DFT results

NiPt2Hf (space group #139) was studied in PBEsol, where its ΔHf equals -0.88 eV/atom.
K2TeS2 (space group #36) was studied in LDA (remark: doubtful: it includes the strain energy of another functional's geometry), where its ΔHf equals -0.89 eV/atom.